Computed values

formula  space group  case  method  remark  result
α-AlF3(01-12) plus one AlF3 unit  -  reaction Al* + 3 F* + DME(g) → AlF3(DME)(g) (DME = 1,2-dimethoxyethane) at the added Al atom (originally bonded to 5 F), simulation cell with a 1.92 nm² cross-section parallel to the surface  RPBE//r2SCAN+rVV10  not checked against measurements  energy change of the overall reaction per etched atom 0.91 eV
Ge-doped (20-21)[1-210] symmetric tilt GB in hcp Ru  -  A = 0.72 nm² per solute  r2SCAN  not checked against measurements; the host has moments that may be an artifact  surface segregation energy from a substitutional site in bulk Ru, solute at its most stable site on either fracture surface (negative if bound) -2.07 eV
amorphous InGaO_x (In/Ga = 1/1)  -  In atom (neighbours O at 2.07, 2.10, 2.14, 2.25 and 2.31 Å; nearest metal Ga at 3.28 Å; 3.21 Å from the defect) at an O vacancy (charge +2; the missing O was bonded to 3 In; nearest metals In at 2.7 Å, In at 2.7 Å, Ga at 2.8 Å, In at 2.9 Å and In at 3.2 Å)  HSE06 ΔSCF on r2SCAN geometries  not checked against measurements; a learned potential made the glass; without the cell's charged background, about 0.2 eV higher per unit of positive charge  XPS chemical shift ΔEb of the In 3d level relative to its mean in the defect-free film 0.73 eV
otherwise chlorine-terminated Si(001)-2×1 surface  -  reaction Si2Cl6(g) → Si2Cl5* + Cl* (dissociative adsorption) at the two atoms of one dimer (bare Si and bare Si), calculated in a cell of 2.36 square nanometers  r2SCAN+rVV10  -  length of the new Si-Si bond in the product 2.35 Å; d(Cl–Si) of the new bond in the product 2.06 angstrom
HfO2  Pca21  (N_O–H_i) defect complex, charge +1, spin 1/2, on the O site with 3 Hf at a mean 2.10 Å, about C1 symmetry, nucleus: Hf with 6 O at 2.02 to 2.21 Å and 1 N at 2.49 Å, 2.49 Å from the atom with the most spin  DD-PBE0 on HSE06 geometries  this charge is never the stable one; the electron may be partly the host's own  net spin within the atom's Voronoi cell 0.024 electrons
zinc-blende GeSi  F-43m  Cu_Ge defect, modeled as ordered, charge state q = -1  HSE06 (partly with r2SCAN force constants) + T-matrix  not checked against measurements; rough, as its electronic state depends on the k-points; the real, disordered material conducts heat much less well; the force constants are rough  first (lowest) phonon-scattering resonance frequency, from phase shifts, whether sharp or broad 1.8 THz
amorphous In-Ga-Zn oxide (In:Ga:Zn = 2:1:3)  -  O atom (neighbours Zn at 1.90 Å (which has 4 O), Zn at 1.92 Å (5 O), In at 2.17 Å (6 O), Zn at 2.50 Å (5 O)), defect-free, quenched sample 1, 1 eV broadening, energy scale calibrated to ZnO's measured peak  r2SCAN with a full core hole  not checked against measurements; a learned potential made the glass  σ_peak (O K-edge absorption, 1st of 4 peaks) 0.70 Mb; σ_peak (O K-edge, 2nd of 4 peaks) 0.69 Mb; O K-edge XAS peak height (absolute cross section, 3rd of 4 peaks) 0.80 Mb; O K-edge absorption cross section at the 4th of 4 peaks 0.39 Mb
TS2 of HCl-mediated Mo-N bond scission in aqueous solution for the MoO2(OH)-NHMoO2OH cluster (oxidised Mo nitride surface model)  -  3 further explicit waters, etchant at 1 mol/L, its parts already together, a path on which the metal first binds the new group; at this point: Mo-N breaks and H transfer  ωB97M-V/SMD//B3LYP-D4  -  Wiberg bond index (WBI) for the Mo-N bond to the departing group 0.31; IAO charge on the central Mo atom 1.77 e; intrinsic atomic orbital (IAO) charge of the departing nitrogen -0.91 e
HfSiO4  I41/amd  Sc on Hf's site, charge 0, spin 1/2, about C1 symmetry, nucleus: O with 1 Si at 1.63 Å, 1 Sc at 2.17 Å and 1 Hf at 2.20 Å, 2.62 Å from the atom with the most spin  HSE06  a lower, rearranged state exists  isotropic hyperfine interaction with the oxygen-17 nucleus -6.85 MHz; anisotropic ¹⁷O hyperfine coupling constant b (A∥ = a + 2b) -3.21 MHz; net spin within the atom's Voronoi cell 0.017 electrons; PAW-sphere s spin population of the atom 0.001 electrons; spin-up minus spin-down p occupation in the atom's PAW sphere 0.015 electrons
interfacial N dangling bond backed by three Ga, with F added, in SiO2 on the polar faces of Al0.25Ga0.75N  -  1.1 Å deep in Al0.25Ga0.75N, interface 2, N-face (000-1) Al0.25Ga0.75N/SiO2  HISS  one site in one model; the site was built around H, so may be tight; a lower structure may be missing; not checked against measurements  defect passivation energy with a reservoir of F2 molecules and a mid-gap Fermi level in Al0.25Ga0.75N (negative for an exothermic reaction) -1.18 eV; passivation energy E_pass (HF in, 1/2 H2 out, negative = exothermic) at midgap Fermi level of Al0.25Ga0.75N 1.86 eV
an adatom of In on free-standing monolayer GaS  -  -  HSE06  -  stable charge state at midgap Fermi level 1 e; upper end of the range of stable charges 1 e; most negative stable charge state -1 e
Ta substituting for one N atom 2.4 Å below the N-terminated (10-11) surface of TaN in the ε phase  -  Ta moves off-site on relaxation  BEEF-vdW on rescaled rev-vdW-DF2 geometries  the same calculation in rev-vdW-DF2 missed its lab check on pure metals; metastable, as a structure with a displaced host atom lies over 1 eV lower  E_sub(Ta_N), references solid Ta and gaseous NH3 − 3/2 H2 7.69 eV
alpha-Al2O3  -  vanadium incorporated on the aluminum sublattice, charge -1, spin 3/2, about C3 symmetry, nucleus: Al with 6 O at 1.86 to 1.99 Å, 3.51 Å from the atom with the most spin, mean of 3 alike  PBEsol on HSE06 geometries  -  ²⁷Al nuclear quadrupole coupling constant (NQCC) -5.06 MHz; net spin within the atom's Voronoi cell 0.004 electrons
pristine Cu(100)  -  O atom (in OH; bonded to H, and to 4 Cu of the surface) of the adsorbed product of the step H2O → OH* + H* (H2O dissociates at a bond to H), surface coverage 0.99 nm⁻²  RPBE ΔSCF on r2SCAN+rVV10 geometries  the product may have lower forms  O 1s core-level binding energy (CLBE, Fermi-level reference, aligned to one measured peak) 531.39 eV
β-Si3N4  P63/m  C on N's site next to Mg on Si's site, in its lowest form at each charge  DD-r2SCAN  the pair may not be bound; its two charges lie on unlike sites or axes; not checked against measurements  (-/2-) thermodynamic transition level above the valence band edge 3.04 eV; rate of change with pressure of ET − EV for the (-1/-2) level 24 meV/GPa; pressure coefficient of the (-1/-2) transition level relative to the conduction band, as depth below the CBM -9 meV/GPa
solid Ca(dme)(C5H5)2  -  molecular crystal, space group Fdd2, 2 formula units per primitive cell  rev-vdW-DF2  this method missed its lab check on differences between like compounds; this functional's sublimation energies depend on the pseudopotentials  electronic energy change on sublimation (no vibrational terms) 137.5 kJ mol⁻¹; sublimation enthalpy ΔH_sub at 298 K 131.3 kJ mol⁻¹; negative of the intermolecular lattice energy 146.4 kJ mol⁻¹; monomer relaxation energy E(optimized) − E(crystal geometry) -8.9 kJ mol⁻¹
amorphous InGaZnO_x (In/Ga/Zn molar ratio 3/1/1)  -  O atom (bonded to 1 In, 1 Ga and 1 Zn; 3.52 Å from the defect) at interstitial H (charge -1; as a hydroxyl; nearest metals In at 2.7 Å, In at 2.7 Å, In at 2.7 Å, In at 2.8 Å and Ga at 3.1 Å)  HSE06 on r2SCAN geometries  such values missed their lab check; a learned potential made the glass; metals trap two of the electrons, and in HSE06 such forms are almost never as stable as charge +1; includes a lasting rearrangement of the glass  C_Q(¹⁷O) 4.73 MHz
rutile GeO2, clean (110) surface  -  ordered monolayer of the thiol C6H6S (R-SH → RS* + H*, R = phenyl, H* on a surface anion), 4.2 × 10¹⁴ molecules/cm², 3 per cell  optB88-vdW on rev-vdW-DF2 geometries  not checked against measurements; sensitive to the slab's thickness; not every molecule is bonded to the surface; protons moved, so the layer isn't quite the equation's product  ΔE_rxn per molecule (vs uncoated surface + gas, negative if favourable) -1.51 eV
wurtzite ZnO  P63mc  Na on Zn's site next to a vacancy of O, charge 0, spin 1/2, about Cs symmetry, nucleus: O with 4 Zn at 1.94 to 2.00 Å, 1.94 Å from the atom with the most spin, mean of 2 alike  PBEsol on HSE06 geometries  this charge is never the stable one  isotropic hyperfine interaction with the oxygen-17 nucleus -16.3 MHz; anisotropic ¹⁷O hyperfine coupling constant b (A∥ = a + 2b) -3.15 MHz; oxygen-17 quadrupole coupling constant (QCC) -1.04 MHz; net spin within the atom's Voronoi cell 0.023 electrons
B solute at the fcc Ir Σ5 (001) twist boundary  -  areal solute density 1.35 atoms/nm²  PBEsol  the same calculation in r2SCAN missed its lab check  most negative segregation energy among the sites, from the most stable site in bulk Ir (negative = attractive) -1.49 eV
the gas-phase ligand exchange Cu(iPr-amd) + BCl3 → CuCl + BCl2N(C(CH3)(NCH(CH3)2))(CH(CH3)2)  -  iPr-amd: N,N'-diisopropylacetamidinate  PBE0-D3(BJ)//ωB97X-D3(BJ)  not checked against measurements  heat of reaction ΔH at 298 K -132.7 kJ mol⁻¹
F migration toward the Al/Ir-terminated (110) face of IrAl from just beneath it  -  F coverage 5.9 atoms/nm² (3 per cell), most weakly bound atom moving from its most stable subsurface site (depth ≤ 2.15 Å) to its most stable surface site, the rest staying adsorbed  RPBE + harmonic transition-state theory on rescaled rev-vdW-DF2 geometries and vibrations  not checked against measurements; a whole plane shifted sideways, so it may depend on the slab's size; the saddle leads to a state with another adatom moved  decadic logarithm of the 200 °C rate coefficient in s⁻¹ 12.5; decadic logarithm of the 300 °C rate coefficient in s⁻¹ 12.6; decadic logarithm of the 400 °C rate coefficient in s⁻¹ 12.6
bixbyite In2O3  Ia-3  (N_O–Ti_In) defect complex, charge +1, spin 1/2, on the In site with 6 O at a mean 2.19 Å, about C1 symmetry, nucleus: O with 3 In at 2.12 to 2.25 Å and 1 Ti at 2.14 Å, 2.58 Å from the atom with the most spin  PBEsol on HSE06 geometries  this charge is never the stable one  isotropic hyperfine interaction with the oxygen-17 nucleus -25.0 MHz; anisotropic ¹⁷O hyperfine coupling constant b (A∥ = a + 2b) -18.7 MHz; oxygen-17 quadrupole coupling constant (QCC) -2.39 MHz; net spin within the atom's Voronoi cell 0.117 electrons
Ge(100)-(2×1), with one H on each dimer atom  -  etch step (*Ge)2GeI2 + I(g) → (*Ge)GeI3 + *Ge• (I• breaking the Ge-Ge back bond; once the site has reacted with 1 HI), 1.28 nm² cell  RPBE//r2SCAN+rVV10  not checked against measurements; without the halogen atom's spin-orbit coupling  adsorption energy before reaction (negative if bound) -0.18 eV; energy of the product relative to the separated reactants -0.61 eV
a parallel bilayer of CdI2-type ZnBr2 on SnSe2 in AbC BcA stacking  -  sites lettered from the bottom, anions in capitals, strained to a common lattice  rev-vdW-DF2  not checked against measurements  valence band maximum with respect to the top-surface vacuum level -5.964 eV; E_CBM w.r.t. the vacuum above the top surface -5.344 eV
amorphous Ga2O3  -  Ga atom (bonded to 4 O and 1 H; to 6 O without the defect; 1.90 Å from the defect) at an O vacancy with one H 2.4 Å away (charge -1; as H on metal; the missing O was bonded to 4 Ga; the metals nearest to the vacant site are Ga at 1.2 Å, Ga at 1.5 Å, Ga at 3.2 Å, Ga at 3.4 Å and Ga at 3.4 Å)  HSE06 on r2SCAN geometries  such values missed their lab check; a learned potential made the glass; metals trap two of the electrons; the sign means little, as η is near 1  quadrupole interaction constant C_Q of the ⁷¹Ga nucleus -19.6 MHz
Ru36Ta54N10 (amorphous)  -  rapidly cooled from the liquid state  PBEsol  a learned potential made the glass  density 14.8 g/cm^3
threefold-coordinated Si atom (C_3≡Si•) near the interface of SiO2 on polar 4H-SiC faces  -  0.8 Å into the 4H-SiC from interface 1, the Si face, (0001), of 4H-SiC against SiO2, total charge 0, reaction: Si-H + H′2 → Si-H′ + HH′  HSE06  one path at one site in one model; an end point may not be fully relaxed; the products have a lower arrangement; this method missed its lab check  Ea,rev 2.70 eV
O interstitial defect in amorphous InGaZnO4  -  at a site where it rests at charge 0 as a peroxide ion, with O bonded to Ga at 2.04 Å, Zn at 2.16 Å, In at 2.27 Å, and O bonded to Ga at 2.06 Å, Ga at 2.15 Å, In at 2.42 Å, Fermi level at the conduction band minimum, against ½O2  HISS  a learned potential made the glass; not checked against measurements, and a related check on crystals missed; one site in one model; includes a lasting rearrangement of the glass  formation energy in charge state -2 -1.92 eV
a shorted capacitor of wurtzite Al0.67Sc0.33N (0001) between Mo(110) electrodes  -  8 cation planes thick, ordered alloy with zigzag chains of the rarer cation, bcc Mo strained to fit the film, single domain, with Y in place of all the outermost cations at its top interface, polarized toward the top interface, planes counted from the interface that the polarization points away from  r2SCAN+rVV10  not checked against measurements; an interface reacted  average Bader charge of the cations in cation plane 7 2.15 e; average Bader charge of the cations in cation plane 8 1.58 e
amorphous InGaZnO_x (In/Ga/Zn molar ratio 5/1/6)  -  O atom (neighbours Zn at 1.98 Å (which has 5 O), Zn at 2.03 Å (4 O), In at 2.18 Å (6 O), In at 2.25 Å (6 O)), no defects, quench #7, broadening = 1 eV, energy calibrated to expt. ZnO peak  LAK with a full core hole on r2SCAN geometries  not checked against measurements; a learned potential made the glass  σ_peak (O K-edge absorption, 1st of 3 peaks) 1.15 Mb; σ_peak (O K-edge, 2nd of 3 peaks) 0.82 Mb; O K-edge XAS peak height (absolute cross section, 3rd of 3 peaks) 0.47 Mb
hexagonal wurtzite AlN with a cation-site Ti fraction of 2.08% and an anion-site C fraction of 2.08%  -  0 GPa, one Al47TiCN47 quasirandom supercell, lowest of the unconstrained ferroelectric switching paths found, 48 formula units  LDA  not checked against measurements  switching barrier Eb 92.9 meV per formula unit